The recoil ejection of SiCl from the surface of Si(111), with one H on each top Si atom, then modified (H replaced by Cl: 0.9 per nm²) (kick along the outward normal to the group SiCl as a whole, which has 3 Si-Si bonds to the surface and whose Si lies 2.09 Å below the highest atom, 1.15 nm² cell at 0 K) was studied in r²SCAN molecular dynamics (remark: this method missed its lab check on differences between elements' cohesive energies; the threshold for a recoil of one of its atoms alone could be quite different), where its Eth for recoil ejection equals 9.27 eV and its threshold recoil energy divided by the unrelaxed removal energy equals 1.47.
The recoil ejection of Si from the surface of bare Si0.5Ge0.5(100)-p(2×2) with asymmetric dimers (kick 50° from the outward normal at a random open azimuth to the Si atom, which has 3 Si-Ge bonds to the surface and lies 0.88 Å below the highest atom, 1.22 nm² cell at 0 K) was studied in r²SCAN molecular dynamics (remark: not checked against measurements; it probably has to squeeze past another atom), where its Eth for recoil ejection equals 6.93 eV and its threshold recoil energy divided by the unrelaxed removal energy equals 1.17.
Within r²SCAN molecular dynamics, the recoil ejection of NH from the surface of β-Si3N4(0001) with 6.0 F and 6.0 NH per nm² (COM kick to NH along the outward normal, 2 N-Si bonds to slab, group's N at depth 1.32 Å from topmost atom, A_cell = 1.50 nm², T = 0 K) (remark: not checked against measurements; the threshold for a recoil of one of its atoms alone could be quite different) is found to have an Eth for recoil ejection of 11.8 eV and a threshold recoil energy divided by the unrelaxed removal energy of 1.55.
The recoil ejection of H from the surface of α-cristobalite SiO2(101) with 2.4 OSiMe3 and 2.4 OH per nm² (kick along the outward normal to the H atom, which has 1 H-C bond to the surface and is outermost, 1.63 nm² cell at 0 K) was studied in r²SCAN molecular dynamics (remark: not checked against measurements), where its Eth for recoil ejection equals 4.89 eV and its threshold recoil energy divided by the unrelaxed removal energy equals 1.02.
Within r²SCAN molecular dynamics, the recoil ejection of Cl from the surface of (111) surface of aluminum, initially bare, with 4.8 chlorine atoms added per square nanometer (outermost Cl atom with 1 Cl-Al bond to the surface, recoil along the outward surface normal, 0.83 nm² cell, 0 K) (remark: this method missed its lab check on differences between elements' cohesive energies) is found to have an Eth for recoil ejection of 6.35 eV and a threshold recoil energy divided by the unrelaxed removal energy of 1.25.
The recoil ejection of Cl from the surface of (110) surface of copper, initially bare, with 1.4 chlorine atoms added per square nanometer (outward normal impulse on an outermost chlorine atom bound to the surface via 2 copper neighbors, 0.72 nm² simulation cell at 0 K) was studied in r²SCAN molecular dynamics (remark: this method missed its lab check on differences between elements' cohesive energies; the fragment may still share charge with the slab where its flight was stopped), where its Eth for recoil ejection equals 3.89 eV and its threshold recoil energy divided by the unrelaxed removal energy equals 1.04.
The recoil ejection of MgF from the surface of fluorinated MgO(111), with 13.1 bridging F per nm² (kick along the outward normal to the group MgF as a whole with ligands that it shared with its neighbours, which has 3 Mg-O, 2 Mg-F and 2 F-Mg bonds to the surface and whose Mg lies 0.96 Å below the highest atom, 0.91 nm² cell at 0 K) was studied in r²SCAN molecular dynamics (remark: not checked against measurements; it probably has to squeeze past another atom; the threshold for a recoil of one of its atoms alone could be quite different), where its Eth for recoil ejection equals 13.8 eV and its threshold recoil energy divided by the unrelaxed removal energy equals 1.26.
Within r²SCAN molecular dynamics, the recoil ejection of F from the surface of surface obtained by adding 1.4 F atoms per nm² to the bare (100) face of TiN (outermost F atom with 1 F-Ti bond to the surface, recoil along the outward surface normal, 0.71 nm² cell, 0 K) (remark: not checked against measurements; the fragment may still share charge with the slab where its flight was stopped) is found to have an Eth for recoil ejection of 6.20 eV and a threshold recoil energy divided by the unrelaxed removal energy of 1.01.